DFT results

Within r²SCAN, brittle cleavage parallel to the (11-20) crystallographic plane of elemental bismuth (No. 166) (crystal structure: A7) (remark: this method missed its lab check; may depend on the slab's thickness; leaves out plastic flow and lattice trapping) is found to have a minimum Griffith mode-I fracture toughness over crack-front directions of 0.177 MPa m^0.5 and a maximum Griffith mode-I fracture toughness over crack-front directions of 0.223 MPa m^0.5. Within r²SCAN, the complex formed by Si at the Ge position and Al at the Ge position in α-quartz germanium oxide (charge -1, C1 symmetry, local vibrational mode: the 5th highest of 11, in a phonon gap) (remark: its lab check passed, but had no case like this) is found to have a Δω_harm (²⁸Si→³⁰Si at defect Si) of -8.1 cm⁻¹ and a ¹⁶O → ¹⁸O isotope shift of the harmonic frequency for an O atom 1.64 Å from the defect Si atom of -8.6 cm⁻¹. In at the Ir position in iridium monosilicide (No. 62) was studied in r²SCAN, where its partial charge on indium from Bader analysis equals 0.73 e, its local magnetic moment on In equals 0 μ_B, its Ω_rel equals 9.5 Å^3, its d_min(In-Si) equals 2.61 Å and its d_min(In-Ir) equals 2.72 Å. The reaction 1/2 O2(g) → O(surface) on O-adsorbed InP(110) (θ = 16.3 O/nm², initially adsorbate-free surface) (surface unit cell of 1.47 nm²) was studied in RPBE//r2SCAN+rVV10 (remark: r2SCAN+rVV10 missed its lab check on metals; a rebuilt layer, which a real surface needn't reach), where its ΔEr averaged over coverage from 0 to this value equals -2.55 eV and its mean reaction energy between 12.2 nm⁻² and this coverage equals -2.40 eV. Within GGA-PBEsol, the band of the O-H stretch of weakly hydrogen-bonded OH bonded to Si (2 modes per cell) at the reacting site after the step O-H* + SiMe3(NMe2) → O-SiMe3* + HNMe2 on hydroxylated (101) face of α-cristobalite SiO2 with 4.9 OH nm⁻² present as single silanols (1.6 nm² supercell) (remark: not checked against measurements; the product may have lower forms) is found to have an out-of-plane IR intensity per cell of 100 km/mol. An O atom (bonded to 4 In at 2.03 to 2.58 Å) in amorphous In-Ga-Zn-O (In:Ga:Zn = 4:1:1) (quenched sample no. 6, free of defects) was studied in r²SCAN (remark: such values missed their lab check; a learned potential made the glass), where its NQCC C_Q for ¹⁷O equals 2.15 MHz and its quadrupolar asymmetry parameter ηQ equals 0.49. Within r2SCAN+rVV10, the Ru(10-10) surface carrying 2.2 adsorbed bromine atoms per nm², with no termination before adsorption (surface unit cell of 0.92 nm²) (remark: its electronic state is in doubt; r2SCAN+rVV10's magnetism here may be an artefact; this method missed its lab check on level shifts) is found to have an electron work function of 5.07 eV and a ΔWF vs. unmodified surface of 0.21 eV. F_i in a-In-Zn-O (In:Zn = 1:2) (Q = -1, fluoride ion, CN = 2, F–Zn/F–In distances 1.90/2.44 Å) was studied in r²SCAN (remark: a learned potential made the glass), where its maximum harmonic wavenumber ν̃_max of the defect atoms, host held fixed equals 415 cm⁻¹ and its Bader charge on that F atom equals -0.80 e. 3C-SiC (F-43m) with S on 3.12% of the Si sites (1.5×10²¹ cm⁻³) (periodic array of neutral dopants, at the undoped r2SCAN lattice, site symmetry 3m, no spin-orbit coupling) was studied in HSE06 on r2SCAN geometries (remark: not checked against measurements), where its calculated host Eg without dopants equals 2.223 eV. A gain peak (mostly the symmetric C-H stretch of CH3 bonded to N; the higher in wavenumber of 2 such) in the infrared difference spectrum (after less before, reacting groups only, field normal to the surface, 20 cm-1 line width) of the step Hf(NMe2)4 → Hf(NMe2)3* + NMe2* on bare Al(111) (1.1 nm² cell) was studied in r2SCAN+rVV10 (remark: not checked against measurements; the product may have lower forms), where its infrared intensity per cell of a single line as high as the gain peak equals 70 km/mol. Ru at an interstitial site in 4H-carborundum (4H polytype, charge +1, spin 1/2, about Cs symmetry, nucleus: Ru with 6 Si at 2.14 to 2.63 Å and 6 C at 2.19 to 2.35 Å, part of the defect and with the most spin) was studied in PBEsol on HSE06 geometries (remark: transition-metal guests' couplings missed their lab check; the orbital term is left out, and may be large), where its ¹⁰¹Ru isotropic hyperfine constant equals 21.0 MHz and its axial HFC constant b for Ru-101 (A_parallel = a + 2b) equals -19.8 MHz. Within ωB97M-V//r2SCAN+rVV10, the reaction Ni* + Cl* + C2H6(g) → Ni(C2H5)* + HCl(g) at the added Ni atom (originally bonded to 4 Cl) on NiCl2 (10-14) with one NiCl2 unit added (surface unit cell of 1.44 nm²) (remark: not checked against measurements) is found to have a reaction energy for uptake of the ligand of 1.71 eV. An O atom (neighbours Ga at 1.97 Å (which has 4 O), Zn at 1.97 Å (4 O), Zn at 2.10 Å (4 O), Zn at 2.11 Å (4 O); 3.89 Å from the defect) at an O vacancy (charge 0; the missing O was bonded to 3 Ga; nearest metals Ga at 1.6 Å, Ga at 1.7 Å, Zn at 3.4 Å, Zn at 3.4 Å and Ga at 3.5 Å) in amorphous Ga-Zn oxide (Ga:Zn = 2:1) was studied in HSE06 ΔSCF on r2SCAN geometries (remark: not checked against measurements; a learned potential made the glass; includes a lasting rearrangement of the glass), where its ΔEB(O 1s) with respect to the pristine-film O average equals 0.35 eV. The complex formed by Si at the Al position and Ge at the Al position in α-aluminium oxide (No. 167) (charge +1, spin 1/2, about C1 symmetry, nucleus: Ge with 5 O at 1.87 to 2.14 Å, part of the defect and with the most spin) was studied in DD-PBE0 on HSE06 geometries (remark: this charge is never the stable one; the isotropic part lacks core polarization), where its a_iso(⁷³Ge) equals -1615 MHz and its b(⁷³Ge) (hyperfine tensor with A∥ = a + 2b) equals -3.15 MHz. Within harmonic transition-state theory on optB88-vdW//rev-vdW-DF2, Rh(cycloocta-1,5-diene)(C5H5)_ads → Rh(cyclo[CH2CH2CHCHCH2CHCHCH])(C5H5)_ads + H_ads on the (100) facet of rhodium (cod: 1,5-cyclooctadiene) (remark: the same calculation in rev-vdW-DF2 missed its lab check on barriers; an adsorbate's ring lies on the surface, and has nearly left its metal) is found to have a log₁₀(k_−1/s⁻¹), reverse step, per site with θ = 1 for each reacting adsorbate, T = 300 °C of -9.8. the gas-phase protolysis Rh(hfac)(CO)2 + HN(CH3)2 → Rh(N(CH3)2)(CO)2 + Hhfac (Hhfac: hexafluoroacetylacetone (enol), hfac: hexafluoroacetylacetonate) was studied in collision-limit rate theory on ωB97M-V//ωB97X-D3(BJ) (remark: this method missed its lab check on rates; no saddle was found, and the real rate may be far lower), where its log10 of an upper bound on the high-pressure-limit rate coefficient in cm³ molecule⁻¹ s⁻¹ at 100 °C equals -30.4, its log10 of an upper bound on the high-pressure-limit rate coefficient in cm³ molecule⁻¹ s⁻¹ at 200 °C equals -25.6, its log10 of an upper bound on the high-pressure-limit rate coefficient in cm³ molecule⁻¹ s⁻¹ at 300 °C equals -22.5 and its log10 of an upper bound on the high-pressure-limit rate coefficient in cm³ molecule⁻¹ s⁻¹ at 400 °C equals -20.3. La at the Hf position in ordered Hf0.5Zr0.5O2 (No. 7) (net magnetization 3 μB (q = +2), 2 μB (q = +1)) was studied in r²SCAN (remark: the same atoms are lower as another defect; the spin is unsure; one charge would lose its carrier to a band; such values missed their lab check), where its effective harmonic phonon energy of the q = +2 potential energy curve in the +2/+1 configuration coordinate diagram equals 22 meV, its energy released on relaxing charge state +1 from the equilibrium geometry of charge state +2 to its own equals 0.81 eV, its S (q = +1, from the q = +2 geometry) equals 20, its effective harmonic phonon energy of the q = +1 potential energy curve in the +2/+1 configuration coordinate diagram equals 31 meV and its 0 K emission peak width (FWHM) for capture of a CBM electron by the +2 charge state equals 0.43 eV. A periodically ordered alloy containing 1 Zn_Mo per 16 Mo lattice sites in molybdenum (No. 229) (neutral Mo15Zn supercell, space group Pm-3m, uniaxial tension along [100], transverse stresses relaxed) was studied in GGA-PBEsol (remark: not checked against measurements; earlier instabilities weren't tested), where its tensile σ_ideal (first true-stress peak) equals 24.3 GPa, its ε_eng at peak tensile stress equals 12.5 % and its change in ideal tensile strength relative to the pure host equals -19.2 %. The etch step (*Ge)2(*GeH)Ge(OH) + HF(g) + H2O(g) → (*Ge)(*GeH)GeF(OH) + *GeH + H2O(g) (HF breaking the Ge-Ge back bond, with H2O as the proton's relay) on Ge(100)-(2×1) fully covered by OH–Ge–Ge–H dimers, all oriented the same way within the row (Ge centre, initial d(Ge–O) = 1.80 Å, d(Ge–Ge) = 2.44, 2.45, 2.52 Å, breaking the bond initially 2.44 Å long, 1.28 nm² cell) was studied in transition-state theory on HSE06-D3(BJ)//r2SCAN+rVV10 (remark: r2SCAN+rVV10 missed its lab check on barriers; a higher saddle may lie on the way), where its log10 of the elementary-step rate constant in s⁻¹ from the adsorbed state at T = 25 °C equals -24.1, its log10 of the elementary-step rate constant in s⁻¹ from the adsorbed state at T = 250 °C equals -8.3 and its log10 of the elementary-step rate constant in s⁻¹ from the adsorbed state at T = 600 °C equals 0.1. Within r2SCAN+rVV10, Ru (single atom) / free-standing pristine 1L 1T-PtSe2 (remark: this method missed its lab check; may not be converged; at its deepest site the atom has taken the place of one Pt, which it pushed off) is found to have a binding energy at the most stable site, relative to the free atom (positive = bound) of 3.77 eV and a ΔE at the most stable site vs. bulk Ru of 2.91 eV. Within HSE06 + one-dimensional multiphonon theory, Ag on Ti's site in tetragonal SrTiO3 (I4/mcm) (net spin 1 μB at charge -2 and 0 μB at charge -3) (remark: depends on the cell's size; may include a distortion of the host itself; from an extrapolated curve; other routes probably dominate; such values missed their lab check badly, and real capture can be far faster) is found to have a hole capture cross-section σp at 300 K via direct multiphonon emission, defect charge q = -3 before capture of 1.7e-18 cm², a hole capture cross-section σp at 150 K via direct multiphonon emission, defect charge q = -3 before capture of 7.1e-19 cm², a hole capture cross-section σp at 450 K via direct multiphonon emission, defect charge q = -3 before capture of 4.6e-18 cm², a direct multiphonon hole capture coefficient at 300 K for the defect in charge state -3 of 1.1e-11 cm³/s and an activation energy of the hole capture cross section near 300 K for charge state -3 of 0.05 eV. CH3CH2I* → CH3CHI* + H* on Ir(111) precovered with 1.9 hfac nm⁻² (1.61 nm² cell, hfac: hexafluoroacetylacetonate) was studied in RPBE//rev-vdW-DF2 (remark: the clean surface's cell may differ in width), where its ΔEa,app (covered − clean), with gas-phase reference states equals 0.72 eV. S at the O position in magnesia (No. 225) (+3 charge state, S = 1/2, symmetry close to C1) was studied in HSE (remark: this charge is never the stable one), where its total spin population on the Mg atoms equals 0.02 electrons, its total spin population on the O atoms equals 0.59 electrons and its total spin population on the S atoms equals 0.38 electrons. a free-standing (001) film of 6 cation layers cut from polar orthorhombic (Pca21) Hf0.5Zr0.5O2 (polar axis c, Hf and Zr in alternate planes, 1×2 cell, with 2 × (OH⁻ added on the positive face and H⁺ added on the negative face), doped with 1 Ba for Hf and 1 O vacancy per 53 Å² cell, dopants in the outermost cation layer at the polarization's negative face) was studied in r2SCAN+rVV10 (remark: not checked against measurements; sensitive to the arrangement of H), where its change in vacuum-level offset upon doping (positive-polarization face minus negative-polarization face) equals -0.53 eV.